compound; system; method; remark; electron affinity [eV]
Ga2SeS; 2D sheet; DFT-PBEsol; doubtful; 3.83
Al4TeSe2S; 2D sheet, strained +6% along both in-plane axes; DFT (LDA); doubtful; 4.51